Calculated properties

Task: estimate the HSE06 on r2SCAN geometries result for a Ga atom (bonded to 5 O; 3.57 Å from the defect) at two interstitial H from a split H2 (charge 0; as one H on metal and a hydroxyl; the metals nearest to either H are Ga at 1.6 Å, Ga at 2.4 Å, Ga at 2.5 Å, Zn at 2.8 Å and Ga at 3.0 Å) in amorphous Ga-Zn oxide (Ga:Zn = 5:1) (remark: such values missed their lab check; a learned potential made the glass; the sign means little, as η is near 1).
Answer: nuclear quadrupole coupling constant C_Q of ⁷¹Ga 14.2 MHz

Q: What does LAK on r2SCAN geometries give for a Ga atom (neighbours O at 1.83, 1.86 and 1.87 Å; H at 1.58 Å; nearest metal Ga at 2.93 Å; 1.58 Å from the defect) at an O vacancy holding two H (charge 0; as two H on metals; the missing O was bonded to 3 Ga; nearest metals Ga at 1.9 Å, Ga at 2.0 Å, Ga at 2.1 Å, Ga at 3.7 Å and Ga at 3.9 Å) in amorphous In-Ga-O with In:Ga = 1:5 (remark: such values missed their lab check; a learned potential made the glass)?
A: The nuclear quadrupole coupling constant C_Q of ⁷¹Ga is -19.3 MHz and the quadrupole asymmetry parameter η is 0.17.

Task: estimate the r²SCAN result for a Ga atom (neighbours O at 1.82, 1.83 and 1.83 Å; H at 1.64 Å; nearest metal Ga at 3.14 Å; 1.64 Å from the defect) at an O vacancy holding two H (charge +2; as one H on metal and a hydroxyl; the missing O was bonded to 1 In and 2 Ga; nearest metals Ga at 1.9 Å, In at 2.1 Å, Ga at 2.5 Å, In at 3.1 Å and Ga at 3.5 Å) in amorphous indium gallium zinc oxide with an atomic ratio of In:Ga:Zn = 2:3:1 (remark: such values missed their lab check; a learned potential made the glass; the sign means little, as η is near 1).
Answer: nuclear quadrupole coupling constant C_Q of ⁷¹Ga 6.9 MHz and quadrupole asymmetry parameter η 0.99

Q: What does LAK on r2SCAN geometries give for a Ga atom (bonded to 5 O; 3.93 Å from the defect) at an O vacancy (charge +2; the missing O was bonded to 2 Ga and 1 Zn; nearest metals Zn at 1.9 Å, Ga at 1.9 Å, Ga at 3.0 Å, Zn at 3.3 Å and Ga at 3.5 Å) in amorphous Ga-Zn-O with Ga:Zn = 2:1 (remark: such values missed their lab check; a learned potential made the glass; the sign means little, as η is near 1)?
A: The nuclear quadrupole coupling constant C_Q of ⁷¹Ga is -10.4 MHz.

Q: What does r2SCAN with semicore states give for a Ga atom (bonded to 4 O at 1.86 to 1.94 Å) in amorphous In-Ga-O with In:Ga = 1:2 (no defects, quench #6) (remark: such values missed their lab check; a learned potential made the glass)?
A: The nuclear quadrupole coupling constant C_Q of ⁷¹Ga is 16.4 MHz.

Task: estimate the r²SCAN result for a Ga atom (bonded to 4 O; 2.86 Å from the defect) at interstitial H (charge -1; as H on metal; nearest metals Ga at 1.7 Å, Ga at 1.8 Å, Ga at 2.7 Å, Ga at 2.9 Å and Zn at 3.2 Å) in amorphous indium gallium zinc oxide with an atomic ratio of In:Ga:Zn = 1:4:1 (remark: such values missed their lab check; a learned potential made the glass; usually not the lowest form at this charge; the sign means little, as η is near 1).
Answer: nuclear quadrupole coupling constant C_Q of ⁷¹Ga 12.8 MHz and quadrupole asymmetry parameter η 1

Task: estimate the LAK on r2SCAN geometries result for a Ga atom (bonded to 4 O; 3.90 Å from the defect) at an O vacancy holding one H (charge +1; as H on metal; the missing O was bonded to 3 Ga; nearest metals Ga at 2.0 Å, Ga at 2.0 Å, Ga at 2.2 Å, Ga at 3.1 Å and Ga at 3.3 Å) in amorphous-phase Ga2O3 (remark: such values missed their lab check; a learned potential made the glass).
Answer: nuclear quadrupole coupling constant C_Q of ⁷¹Ga -19.8 MHz